DFT results

At the PBE+D3(BJ) level, an ultrathin sheet of In2SeS (R3m) (2 layers) shows a cleavage energy of 0.31 J m-2.
At the rev-vdW-DF2 level, an ultrathin sheet of WSeS (tungsten sulfide selenide) (C2/m) (3 layers) shows a cleavage energy of 0.39 J m-2.
According to PET-MAD-S 1.6+D3(BJ) (machine-learned potential), an ultrathin sheet of Ga2TeSe (R3m) (3 layers) has a cleavage energy of 0.30 J m-2.
According to LDA, a sheet of CoNiAsI (P3m1) (2 layers) has a cleavage energy of 0.35 J m-2.